Computed values

* Bi4O7 (#19), spin polarization neglected: r2SCAN+rVV10 ρ_calc 9.43 g/cc, cohesive energy E_c 3.99 eV atom⁻¹
* ScInSi2Te6 (#146): r²SCAN m*_e along the lightest axis 0.32 m_e, DOS effective mass of electrons m_de 2.27 m_e, CB to CB+1 separation ΔE at the CBM k-point 0.54 eV, minimum interband spacing to the next-higher band over near-edge electron states 0.47 eV, lowest hole effective mass in any crystal direction 0.91 m_e, hole effective mass in the heaviest direction 4.00 m_e
* Zn2Mo3O8 (#186): r2SCAN+U calculated band gap 2.41 eV [experimental value: band gap = 1.9 eV]
* Li2BeGeO4 (#7): r²SCAN cell volume per atom 9.3 Å³/atom
* Sr2CdAs2 (#59): HSE calculated band gap 1.10 eV
* Na3BeF5 (#129): r²SCAN high-frequency dielectric constant 1.77, wavenumber of the softest optical phonon 80 cm^-1, wavenumber of the highest vibrational mode at the Brillouin zone center with TO–LO splitting 920 cm^-1, inverse effective dielectric constant (1/ε_∞ − 1/ε_0) 0.383
* PtTe2 (P-3m1): r²SCAN room-temperature resistivity 33.3 μΩ-cm
* HfZnAl2 (#152): r²SCAN E_form -0.42 eV atom⁻¹